Simulation summary

According to HSE06 hybrid DFT, an Ag substitutional on Zn paired with a Ga substitutional on Zn in zincite (ZnO) (ground-state configuration in each charge state) (remark: it may have changed its form; not checked against measurements) has a formation enthalpy change of the defect in charge state +1 with -2% equibiaxial strain in the (001) plane, Fermi energy at the valence-band edge of 132 meV.
At the DFT (PBEsol) level, Fe on Ta's site in rock-salt TaC (Fm-3m) (remark: it may have changed its form; not checked against measurements) shows a formation energy relative to the unstrained crystal at -2% biaxial strain in the (001) plane of -294 meV.
According to HSE06 hybrid DFT, a La substitutional on Hf paired with a W substitutional on Hf in m-HfO$_{2}$ (ground-state configuration in each charge state) (remark: the supercell may bias an open shell's anisotropy; it may have changed its form; not checked against measurements) has a strain-induced shift in formation energy under -2% in-plane biaxial strain on (001), charge state q = 0 of 253 meV.